First-principles data

Calculations on Ti2Ir (I4/mmm) with rev-vdW-DF2 yield a cell volume per atom of 15.2 Å³/atom.
Calculations on TlRbHgTe (F$\bar{4}$3m) with DFT-PBEsol yield a cell volume per atom of 33.7 Å³/atom.